Simulation summary

monoclinic ZrO2(-111), hydroxylated (4.5 bridging OH per nm²), reaction Hacac → acac* + H* (by O-H scission; Hacac = acetylacetone (enol)), supercell area of 1.33 nm² / r2SCAN+rVV10 (remark: not checked against measurements) / energy of the adsorbed products relative to the separated reactants: -1.73 eV
CH2CO* dissociation into CH2* and CO* on Co(0001) / optB88-vdW//rev-vdW-DF2 (remark: not checked against measurements) / surface reaction energy ΔE, each adsorbate in its own cell: -0.59 eV
surface reaction MoO2Br2(ads) + SiH3(ads) → MoO2Br(ads) + SiH3Br(ads) on Si-terminated Mo3Si(110) / RPBE//rev-vdW-DF2 (remark: this method puts whole depositions too far uphill) / surface reaction energy ΔE, each adsorbate in its own cell: -0.34 eV
the reaction MoBr3* → MoBr2* + Br* on Si-terminated tetragonal MoSi2(112) / r2SCAN+rVV10//rev-vdW-DF2 (remark: this method puts whole depositions too far uphill) / surface reaction energy ΔE, each adsorbate in its own cell: -0.48 eV